DFT results

Within HSE06 + SOC, holes in Al<sub>4</sub>BaS<sub>7</sub> (Pmn2<sub>1</sub>, orthorhombic) is found to have a Seebeck coefficient at 900 K (doping 1e+18 per cm³) of 723 μV/K, a Seebeck coefficient at 900 K (doping 1e+19 per cm³) of 525 μV/K, a Seebeck coefficient at 900 K (doping 1e+20 per cm³) of 327 μV/K and a Seebeck coefficient at 900 K (doping 1e+21 per cm³) of 138 μV/K.
Holes in monoclinic terbium oxide hydroxide was studied in HSE06, where its Seebeck coefficient at 900 K (doping 1e+18 per cm³) equals 747 μV/K, its Seebeck coefficient at 900 K (doping 1e+19 per cm³) equals 549 μV/K, its Seebeck coefficient at 900 K (doping 1e+20 per cm³) equals 353 μV/K and its Seebeck coefficient at 900 K (doping 1e+21 per cm³) equals 177 μV/K.
Within HSE06 + SOC, electrons in BaTa2O6 (P-31m) (remark: The electrons are so heavy that they may hop rather than move in bands, which the calculation assumes) is found to have a Seebeck coefficient at 900 K (doping 1e+18 per cm³) of -902 μV/K, a Seebeck coefficient at 900 K (doping 1e+19 per cm³) of -703 μV/K, a Seebeck coefficient at 900 K (doping 1e+20 per cm³) of -505 μV/K and a Seebeck coefficient at 900 K (doping 1e+21 per cm³) of -306 μV/K.
Within HSE06 + SOC, electrons in AgBi3S5 (C2/m) is found to have a Seebeck coefficient at 900 K (doping 1e+18 per cm³) of -220 μV/K, a Seebeck coefficient at 900 K (doping 1e+19 per cm³) of -347 μV/K, a Seebeck coefficient at 900 K (doping 1e+20 per cm³) of -176 μV/K and a Seebeck coefficient at 900 K (doping 1e+21 per cm³) of -43 μV/K.
Electrons in strontium scandate (Cmcm, orthorhombic) was studied in HSE06 + SOC, where its Seebeck coefficient at 900 K (doping 1e+18 per cm³) equals -608 μV/K, its Seebeck coefficient at 900 K (doping 1e+19 per cm³) equals -411 μV/K, its Seebeck coefficient at 900 K (doping 1e+20 per cm³) equals -220 μV/K and its Seebeck coefficient at 900 K (doping 1e+21 per cm³) equals -75 μV/K.
Within r²SCAN + SOC, electrons in ordered Sr<sub>0.5</sub>Ca<sub>0.5</sub>S<sub>3</sub> (C2, monoclinic) is found to have a Seebeck coefficient at 900 K (doping 1e+18 per cm³) of -727 μV/K, a Seebeck coefficient at 900 K (doping 1e+19 per cm³) of -536 μV/K, a Seebeck coefficient at 900 K (doping 1e+20 per cm³) of -342 μV/K and a Seebeck coefficient at 900 K (doping 1e+21 per cm³) of -169 μV/K.
Within HSE06, holes in ErH3 (P-3c1) is found to have a Seebeck coefficient at 900 K (doping 1e+18 per cm³) of 31 μV/K, a Seebeck coefficient at 900 K (doping 1e+19 per cm³) of 112 μV/K and a Seebeck coefficient at 900 K (doping 1e+20 per cm³) of 122 μV/K.
Within HSE06 + SOC, holes in TlAs2O6 (P-31m) is found to have a Seebeck coefficient at 900 K (doping 1e+18 per cm³) of 779 μV/K, a Seebeck coefficient at 900 K (doping 1e+19 per cm³) of 581 μV/K, a Seebeck coefficient at 900 K (doping 1e+20 per cm³) of 382 μV/K and a Seebeck coefficient at 900 K (doping 1e+21 per cm³) of 181 μV/K.
Within HSE06 + SOC, holes in tungsten sulfide selenide (P-3m1, trigonal) is found to have a Seebeck coefficient at 900 K (doping 1e+18 per cm³) of 593 μV/K, a Seebeck coefficient at 900 K (doping 1e+19 per cm³) of 398 μV/K, a Seebeck coefficient at 900 K (doping 1e+20 per cm³) of 210 μV/K and a Seebeck coefficient at 900 K (doping 1e+21 per cm³) of 88 μV/K.
Electrons in SnSe<sub>3</sub> (P2<sub>1</sub>/m, monoclinic) was studied in r²SCAN + SOC (remark: The undoped crystal's own electrons and holes change the coefficient by 10 μV/K or more up to 10²¹ per cm³ at 300 K, up to 10²¹ at 600 K and up to 10²¹ at 900 K, and the second set's often at heavier doping and lower temperature too. Those values, of which some even have their sign reversed, hang on the overlap, and on giving electrons and holes the same relaxation time. r2SCAN can close a real gap. HSE06 gives these bands no gap), where its Seebeck coefficient at 900 K (doping 1e+18 per cm³) equals 18 μV/K, its Seebeck coefficient at 900 K (doping 1e+19 per cm³) equals 17 μV/K, its Seebeck coefficient at 900 K (doping 1e+20 per cm³) equals 12 μV/K and its Seebeck coefficient at 900 K (doping 1e+21 per cm³) equals -39 μV/K.
Within HSE06 + SOC, holes in Au<sub>2</sub>PtMgO<sub>4</sub> (P2/m, monoclinic) is found to have a Seebeck coefficient at 900 K (doping 1e+18 per cm³) of 302 μV/K, a Seebeck coefficient at 900 K (doping 1e+19 per cm³) of 373 μV/K, a Seebeck coefficient at 900 K (doping 1e+20 per cm³) of 199 μV/K and a Seebeck coefficient at 900 K (doping 1e+21 per cm³) of 95 μV/K.
Holes in α-Y2Si2O7 (P-1) was studied in r²SCAN + SOC (remark: The holes are so heavy that they may hop rather than move in bands, which the calculation assumes), where its Seebeck coefficient at 900 K (doping 1e+18 per cm³) equals 793 μV/K, its Seebeck coefficient at 900 K (doping 1e+19 per cm³) equals 595 μV/K, its Seebeck coefficient at 900 K (doping 1e+20 per cm³) equals 396 μV/K and its Seebeck coefficient at 900 K (doping 1e+21 per cm³) equals 198 μV/K.
Within r²SCAN + SOC, holes in In<sub>2</sub>CdGeAs<sub>4</sub> (I-42m, tetragonal) (remark: The undoped crystal's own electrons and holes change the coefficient by 10 μV/K or more up to 10¹⁸ per cm³ at 300 K, up to 10¹⁹ at 600 K and up to 10¹⁹ at 900 K, and the second set's often at heavier doping and lower temperature too. Those values, of which some even have their sign reversed, hang on the gap, and on giving electrons and holes the same relaxation time. r2SCAN usually makes a gap too narrow. HSE06 gives these bands a gap of 0.44 eV) is found to have a Seebeck coefficient at 900 K (doping 1e+18 per cm³) of -65 μV/K, a Seebeck coefficient at 900 K (doping 1e+19 per cm³) of 124 μV/K, a Seebeck coefficient at 900 K (doping 1e+20 per cm³) of 242 μV/K and a Seebeck coefficient at 900 K (doping 1e+21 per cm³) of 110 μV/K.
Within r²SCAN + SOC, electrons in tellurium disulfide (C2, monoclinic) (remark: The undoped crystal's own electrons and holes change the coefficient by 10 μV/K or more up to 10¹⁸ per cm³ at 900 K, and the second set's often at heavier doping and lower temperature too. Those values hang on the gap, and on giving electrons and holes the same relaxation time. r2SCAN usually makes a gap too narrow. HSE06 gives these bands a gap of 1.77 eV) is found to have a Seebeck coefficient at 900 K (doping 1e+18 per cm³) of -688 μV/K, a Seebeck coefficient at 900 K (doping 1e+19 per cm³) of -506 μV/K, a Seebeck coefficient at 900 K (doping 1e+20 per cm³) of -314 μV/K and a Seebeck coefficient at 900 K (doping 1e+21 per cm³) of -153 μV/K.
Electrons in Li2O (Pnma) was studied in r²SCAN + SOC, where its Seebeck coefficient at 900 K (doping 1e+18 per cm³) equals -611 μV/K, its Seebeck coefficient at 900 K (doping 1e+19 per cm³) equals -413 μV/K, its Seebeck coefficient at 900 K (doping 1e+20 per cm³) equals -222 μV/K and its Seebeck coefficient at 900 K (doping 1e+21 per cm³) equals -75 μV/K.
Holes in ScYLa<sub>2</sub>O<sub>6</sub> (P2<sub>1</sub>/c, monoclinic) was studied in HSE06 + SOC, where its Seebeck coefficient at 900 K (doping 1e+18 per cm³) equals 850 μV/K, its Seebeck coefficient at 900 K (doping 1e+19 per cm³) equals 651 μV/K, its Seebeck coefficient at 900 K (doping 1e+20 per cm³) equals 453 μV/K and its Seebeck coefficient at 900 K (doping 1e+21 per cm³) equals 256 μV/K.